the Pt(CH3)2···SiH2Cl2 precursor complex on the gas-phase oxidative-addition pathway to Pt(SiH2Cl)(CH3)2Cl (in the singlet electronic state) was studied in ωB97M-V//ωB97X-D3(BJ) (remark: not checked against measurements), where its H − H(separated reactants) at 298 K equals -94.2 kJ mol⁻¹.

Within PW6B95-D3(BJ)//ωB97X-D3(BJ), the reactant complex of the gas-phase ligand exchange MoO2F2 + Zn(C2H5)2 → MoO2(C2H5)F + Zn(C2H5)F (singlet) (remark: not checked against measurements) is found to have a H − H(separated reactants) at 298 K of -20.7 kJ mol⁻¹.

an intermediate of the gas-phase protolysis Pt(MeCp)(CH3)3 + HI → Pt(MeCp)(CH3)2I + CH4 (singlet state, with the old Pt-C and the new H-C as its only reacting bonds) was studied in PBE0-D3(BJ)//ωB97X-D3(BJ) (remark: not checked against measurements), where its H − H(separated reactants) at 298 K equals 65.7 kJ mol⁻¹.

Within r2SCAN-D4//ωB97X-D3(BJ), the reactant complex of the gas-phase ligand exchange Nb(N(CH3)2)5 + AlH3 → NbH(N(CH3)2)4 + AlH2(N(CH3)2) (singlet) (remark: not checked against measurements) is found to have a H − H(separated reactants) at 298 K of -115.9 kJ mol⁻¹.

an oxidative-addition intermediate for Ni(CO)3(g) + SiH2Cl2(g) → Ni(SiH2Cl)Cl(CO)3(g) (on the singlet surface but off the reaction path, with the old bonds as well as the new) was studied in ωB97M-V//ωB97X-D3(BJ) (remark: not checked against measurements), where its H − H(separated reactants) at 298 K equals 30.7 kJ mol⁻¹.

Within ωB97M-V//ωB97X-D3(BJ), the reactant-complex minimum on the gas-phase potential energy surface for CH3CH2OH + Si(NH2)4 → NH3 + Si(NH2)3(OCH2CH3) (singlet; second reactant: a molecular model of an amino group; surface modeled: silicon nitride) (remark: not checked against measurements) is found to have a H − H(separated reactants) at 298 K of -28.1 kJ mol⁻¹.

Within PBE0-D3(BJ)//ωB97X-D3(BJ), the reactant complex of the gas-phase reaction HfCpCl3 + cyclo[NHSiH2NHSiH2] → Hf(NHSiH2NHSiH2(cyclo[CHCHCHCHCH]))Cl3 (singlet; second reactant: a molecular model of a silazane ring of two Si; surface modeled: silicon nitride) (remark: not checked against measurements; a structure keeps a stray imaginary mode) is found to have a H − H(separated reactants) at 298 K of -58.1 kJ mol⁻¹.

Within ωB97M-V//ωB97X-D3(BJ), the exit-channel complex of the gas-phase RhCl3 + Zn(C2H5)2 → Rh(C2H5)Cl2 + Zn(C2H5)Cl ligand exchange (in the singlet electronic state) (remark: not checked against measurements; a ground state's spin is unsure) is found to have a H − H(separated reactants) at 298 K of -351.3 kJ mol⁻¹.

Within r2SCAN-D4//ωB97X-D3(BJ), an intermediate of the gas-phase silylation Ru(EtCp)2 + SiH4 → Ru(EtCp)(SiH3) + EtCpH (singlet, whose only reacting bonds are the old Ru-C and the new Ru-Si; EtCpH: 1-ethylcyclopentadiene) (remark: not checked against measurements) is found to have a H − H(separated reactants) at 298 K of 83.5 kJ mol⁻¹.

an intermediate formed when Ti(CH3)Cl3 undergoes gas-phase ligand exchange with AlH3 to yield TiH(CH3)Cl2 and AlH2Cl (singlet state, after bond formation but before bond cleavage) was studied in r2SCAN-D4//ωB97X-D3(BJ) (remark: not checked against measurements), where its H − H(separated reactants) at 298 K equals -84.6 kJ mol⁻¹.

the reactant complex of the gas-phase ligand exchange NbBr5 + Al(CH3)2Cl → NbBr4Cl + Al(CH3)2Br (singlet) was studied in r2SCAN-D4//ωB97X-D3(BJ) (remark: not checked against measurements), where its H − H(separated reactants) at 298 K equals -33.5 kJ mol⁻¹.

Within r2SCAN-D4//ωB97X-D3(BJ), an intermediate formed when NbBr5 undergoes gas-phase ligand exchange with Al(CH3)3 to yield Nb(CH3)Br4 and Al(CH3)2Br (singlet state, after bond formation but before bond cleavage) (remark: not checked against measurements) is found to have a H − H(separated reactants) at 298 K of -63.4 kJ mol⁻¹.

the PtCl2(CO)···CH3OH precursor complex on the gas-phase oxidative-addition pathway to PtH(CH3O)Cl2(CO) (in the singlet electronic state) was studied in r2SCAN-D4//ωB97X-D3(BJ) (remark: not checked against measurements), where its H − H(separated reactants) at 298 K equals -143.9 kJ mol⁻¹.

Within ωB97M-V//ωB97X-D3(BJ), the product complex of the gas-phase ligand exchange Ti(N(CH3)2)4 + AlCl3 → Ti(N(CH3)2)3Cl + Al(N(CH3)2)Cl2 (in the singlet electronic state) (remark: not checked against measurements) is found to have a H − H(separated reactants) at 298 K of -193.0 kJ mol⁻¹.

the product complex of the gas-phase silylation Ta((CH3)3CN)(N(CH3)2)3 + Si2H6 → Ta((CH3)3CN)(N(CH3)2)2(SiH3) + SiH3N(CH3)2 (in the singlet electronic state) was studied in PW6B95-D3(BJ)//ωB97X-D3(BJ) (remark: not checked against measurements), where its H − H(separated reactants) at 298 K equals -6.0 kJ mol⁻¹.

Within ωB97M-V//ωB97X-D3(BJ), the reactant complex of the gas-phase reaction Si(CH3)3(N(CH3)2) + Si(NH2)(OSiH3)3 → Si(CH3)3(NH2) + Si(OSiH3)3(N(CH3)2) (singlet; second reactant: a molecular model of an amino group on oxide; surface modeled: silicon oxynitride) (remark: not checked against measurements) is found to have a H − H(separated reactants) at 298 K of -31.0 kJ mol⁻¹.

the product complex of the gas-phase reaction Ru(cyclo[CHCHCHCHN])(EtCp) + SiH(NH2)3 → RuH(cyclo[CHCHCHCHN]) + Si(NH2)3(cyclo[C(CH2CH3)CHCHCHCH]) (singlet; second reactant: a molecular model of a hydride on nitride; surface modeled: silicon nitride) was studied in ωB97M-V//ωB97X-D3(BJ) (remark: not checked against measurements), where its H − H(separated reactants) at 298 K equals 94.2 kJ mol⁻¹.

the product complex of the gas-phase reaction Al(CH3CH(CH3)O)(CH3)2 + HOSiH2OSiH2OH → Al(OSiH2OSiH2OH)(CH3)2 + CH3CH(CH3)OH (singlet; path: proton relay through the neighboring OH; second reactant: a molecular model of a pair of neighbouring silanols; surface modeled: silica) was studied in r2SCAN-D4//ωB97X-D3(BJ) (remark: not checked against measurements), where its H − H(separated reactants) at 298 K equals -162.9 kJ mol⁻¹.

an intermediate formed when MoO2Br2 undergoes gas-phase ligand exchange with BH3 to yield MoH(O)2Br and BH2Br (singlet state, after bond formation but before bond cleavage) was studied in ωB97M-V//ωB97X-D3(BJ) (remark: not checked against measurements), where its H − H(separated reactants) at 298 K equals -45.3 kJ mol⁻¹.

Within r2SCAN-D4//ωB97X-D3(BJ), the reactant complex of the gas-phase oxidative addition PtCl2(CO)2 + CH3OH → PtH(CH3O)Cl2(CO)2 (singlet) (remark: not checked against measurements) is found to have a H − H(separated reactants) at 298 K of -23.9 kJ mol⁻¹.

the MoOF4···Si(OH)(CH3)(OSiH3)2 precursor complex for gas-phase conversion to MoO(OSi(CH3)(OSiH3)2)F3 and HF (singlet; second reactant: a molecular model of a silanol beside a methyl; surface modeled: a low-k organosilicate) was studied in ωB97M-V//ωB97X-D3(BJ) (remark: not checked against measurements), where its H − H(separated reactants) at 298 K equals -78.1 kJ mol⁻¹.

the product complex of the gas-phase silylation Ir(EtCp)(chd) + SiH4 → Ir(SiH3)(chd) + EtCpH (singlet; EtCpH: 1-ethylcyclopentadiene, chd: 1,3-cyclohexadiene) was studied in r2SCAN-D4//ωB97X-D3(BJ) (remark: not checked against measurements), where its H − H(separated reactants) at 298 K equals -26.5 kJ mol⁻¹.

Within ωB97M-V//ωB97X-D3(BJ), the exit-channel complex of the gas-phase MoO2Br2 + Zn(C2H5)2 → MoO2(C2H5)Br + Zn(C2H5)Br ligand exchange (in the singlet electronic state) (remark: not checked against measurements) is found to have a H − H(separated reactants) at 298 K of -106.3 kJ mol⁻¹.

Within ωB97M-V//ωB97X-D3(BJ), the entrance-channel complex of the gas-phase ScCl3 + N2H4 → Sc(NH2NH)Cl2 + HCl protolysis (in the singlet electronic state) (remark: not checked against measurements) is found to have a H − H(separated reactants) at 298 K of -157.6 kJ mol⁻¹.